First-principles data

formula  symmetry  case  method  remark  substitutional energy [eV]
chalcostibite copper antimony disulfide  -  Au-for-Sb substitution (Au_Sb), 1 in 8  r²SCAN  doubtful  1.15
brownmillerite Sr2In2O5  Ima2, No. 46  Ti-for-In substitution (Ti_In) (6-fold site), 1 in 8  SOGGA  doubtful: it includes the strain energy of another functional's geometry  -4.23